Computed values

Calculations on a surface Ni atom (bonded to 9 Ni, and to S of the adsorbate; 0.1 Å above the adsorbate-free surface's top heavy atom; one of 2 alike) beside reacted EtSH (split into C2H5S (on Ni) and H (on Ni)) on bare Ni(111) surface (coverage 1.20 per nm²) with r2SCAN ΔSCF on r2SCAN+rVV10 geometries (remark: its lab check passed, but had no case like this; other products may be lower; about the mean of a spin-split line) yield a core-level Ni 2p3/2 binding-energy shift (relative to the substrate's own line) of -0.04 eV, an initial-state part of the Ni 2p3/2 shift (relative to the substrate's own line) of -0.27 eV and a final-state (screening) part of the Ni 2p3/2 shift (relative to the substrate's own line) of 0.23 eV.